Simulation summary

Al2SnWO8 (space group Cm), Bi substituting for Sn, 1 in 4
functional: mBEEF
remark: doubtful: it includes the strain energy of another functional's geometry
substitution energy E_sub: 3.1 eV

Pa3P4 (space group I-43d), Cl replacing P, substitution level 1/16
functional: PBEsol
substitution energy E_sub: 0.1 eV

Sn2Ge3 (space group C2/m), Si replacing Ge (site 2 of 3), substitution level 1/18
functional: PET-MAD-S 1.6 (machine-learned potential)
substitution energy E_sub: 0.2 eV

Sn4SeTe3 (space group P2/c), Sb substituting for Se, 1 in 4
functional: PBEsol
remark: doubtful
substitution energy E_sub: 0.9 eV

PbTi3O7 (space group P2_1/m), Ta replacing Ti (site 3 of 3), substitution level 1/12
functional: HSE06
remark: doubtful: it includes the strain energy of another functional's geometry
substitution energy E_sub: 1.7 eV

Cu3NbS2Te2 (space group Cmm2), P replacing S, substitution level 1/8
functional: PBEsol
substitution energy E_sub: 1.6 eV

Ta2AlC MAX phase, As replacing Al, substitution level 1/8
functional: PBEsol
remark: doubtful
substitution energy E_sub: 0.8 eV

Hf3Ge2 (space group P4/mbm), Ru replacing Hf (6-fold site), substitution level 1/18
functional: r2SCAN
substitution energy E_sub: 1.7 eV

Zn3Ta2O8 (space group C2/c), Sc replacing Zn (site 2 of 2), substitution level 1/6
functional: r2SCAN
substitution energy E_sub: -2.7 eV

M-YTaO4 (space group C2/c), Fe substituting for Ta, 1 in 4
functional: r2SCAN
substitution energy E_sub: 7.9 eV

Cs3SbTe3 (space group R3m), Pb replacing Sb, substitution level 1/4
functional: MACE-MPA-0+D3(BJ) (machine-learned potential)
substitution energy E_sub: 0.1 eV

V4C2Si (space group Cmcm), Ge replacing Si, substitution level 1/6
functional: HSE06
remark: doubtful: it includes the strain energy of another functional's geometry
substitution energy E_sub: 0.6 eV

Sc2HfIr9 (space group P4/mmm), Pt replacing Ir (site 1 of 4), substitution level 1/18
functional: HSE06
remark: doubtful: it includes the strain energy of another functional's geometry
substitution energy E_sub: -0.5 eV

rock salt GaN (space group Fm-3m), Ru replacing Ga, substitution level 1/16
functional: HSE06
remark: doubtful: it includes the strain energy of another functional's geometry
substitution energy E_sub: 1.9 eV

YRhBi2 (space group C2/m), Au substituting for Rh, 1 in 8
functional: r2SCAN
remark: doubtful: the cells may differ in a second way, such as a distortion that only some of them made, so their differences needn't come from the stated change
substitution energy E_sub: 0.3 eV

beta-MgMoO4 (space group C2/m), vanadium replacing Mo (site 2 of 2), substitution level 1/4
functional: PBEsol
substitution energy E_sub: 1.0 eV